{"formula": "Mo0.75W0.25S2 on GaS", "xc": "r2SCAN+rVV10 with HSE06 band edges", "remark": "this method failed a lab check: barrier for holes", "valence band step from Mo0.75W0.25S2 to GaS [eV]": -0.674}
{"formula": "P63mc PbI2(0001) on Fd-3m Si(111)", "xc": "r2SCAN+rVV10", "minimum distance across the interface d_min [Å]": 2.80}
{"formula": "titanium (0001)/zinc germanium phosphide (110)", "xc": "r2SCAN+rVV10 with HSE06 band edges", "remark": "this method failed a lab check: a barrier's change between two metals on one substrate", "electron injection barrier [eV]": 0.923, "hole injection barrier [eV]": 0.944}
{"formula": "scandium disilicate (010) on magnesium fluoride (110)", "xc": "r2SCAN+rVV10", "work of separation [J/m^2]": 0.882, "minimum distance across the interface d_min [Å]": 2.00, "dipole potential step across the interface [eV]": -0.862}